Calculated properties

Task: estimate the HSE06 ΔSCF on r2SCAN+rVV10 geometries result for a surface Al atom (bonded to 5 O, and to O of the adsorbate; 2.1 Å below the adsorbate-free surface's top heavy atom) beside intact adsorbed CoCp(CO)2 on amorphous Al2O3 with 7.2 OH per nm² (coverage 0.90 per nm²) (remark: its lab check passed, but had no case like this; one small patch, and a learned potential made the glass; the surface is metastable, as it has a lower form; its calibration, in a metal, may not carry over).
Answer: core-level Al 2p3/2 binding energy (from the vacuum level of the adsorbate-free surface, calibrated to one measured line) 80.00 eV

Q: What does PBEsol ΔSCF on r2SCAN+rVV10 geometries give for a surface Al atom (bonded to 6 Ru and 2 Al, and to F of the adsorbate; 0.1 Å above the adsorbate-free surface's top heavy atom; one of 2 alike) beside reacted XeF2 (split into Xe (on Ru), F (on Al) and F (on Al and Ru)) on clean RuAl(110) slab (coverage 1.00 per nm²) (remark: its lab check passed, but had no case like this; its calibration, in a metal, may not carry over; other products may be lower)?
A: The core-level Al 2p3/2 binding energy (from the Fermi level, calibrated to one measured line) is 72.29 eV.

Task: estimate the PBEsol ΔSCF on r2SCAN+rVV10 geometries result for a surface Al atom (bonded to 6 Ni and 4 Al, and to O of the adsorbate; level with the adsorbate-free surface's top heavy atom; one of 2 alike) beside reacted N2O (split into N2 (on Ni) and O (on Al and Ni)) on clean NiAl(110) slab (coverage 1.08 per nm²) (remark: its lab check passed, but had no case like this; its calibration, in a metal, may not carry over; other products may be lower).
Answer: core-level Al 2p3/2 binding energy (from the Fermi level, calibrated to one measured line) 72.80 eV